Ag$_9$Cu (P4/m, no. 83) by v2-sregTM (remark: doubtful: the k-mesh, or the interpolation on it, may be too coarse) -> DOS within ~0.2 eV of E$_F$ 0.271 states/eV per atom